Compound & Space group & System & expt. & Functional & Remark & Result \\
\hline
nickel phosphorus triselenide & C2/m, monoclinic & - & - & GAM & not the ground state & mean density of states in a window of roughly ±0.2 eV centred on E$_{F}$ 0.472 states/eV per atom; DOS spin polarization near E$_{F}$ 9.30 %; largest local magnetic moment (spin contribution) 1.036 μ_B \\
Ta$_{7}$Nb$_{9}$ & Pm-3m, cubic & neutral tantalum vacancy (site 1 of 3), Nb-rich limit, 32-atom supercell & - & r2SCAN & - & E$_{f}$ 2.45 eV \\
SrMnZrN$_{3}$ & P2$_{1}$/m, monoclinic & (110) facet, 9.0 Å thick film & - & PBEsol & - & largest local magnetic moment (spin contribution) 1.485 μ_B \\
BaAu2GaAl & I-4m2 & - & - & SOGGA11 & - & mean density of states in a window of roughly ±0.4 eV centred on E$_{F}$ 0.520 states/eV per atom \\
nickel bismuthide & Cmcm, orthorhombic & (100) facet, 7.4 Å thick film & - & MS-PBEl & doubtful: it includes the strain energy of another functional's geometry & surface formation energy 0.87 J m⁻² \\
Fe$_{3}$Co$_{3}$Pt$_{2}$ & Fmmm, orthorhombic & - & - & HSE06 & doubtful: it relaxed to a cell whose proportions differ from the given one's by over 8% & mean density of states in a window of roughly ±0.4 eV centred on E$_{F}$ 0.247 states/eV per atom; DOS spin polarization near E$_{F}$ -28.72 %; arithmetic mean of the Voigt and Reuss shear moduli 68.98 GPa; isotropic Young's modulus in the Voigt–Reuss–Hill (VRH) scheme 181.7 GPa; largest local magnetic moment (spin contribution) 3.478 μ_B; Poisson's ratio ν$_{H}$ in the Hill approximation 0.317 \\
In4HgSe3 & Pmn21 & (110) surface, 12.0 Å film & - & r2SCAN & - & theoretical direct gap E$_{g}$,dir 0.517 eV \\
hexagonal GeSb4Te7 & P-3m1 & Ca substituting for Sb (site 2 of 2), 1 in 12 & GeSb4Te7 (amorphous): optical gap = 0.5 eV (film, optical transmission) & r²SCAN+rVV10 & - & theoretical largest energy gap near the Fermi level 0.350 eV; theoretical HOMO-LUMO energy gap ΔE$_{HL}$ 0.000 eV \\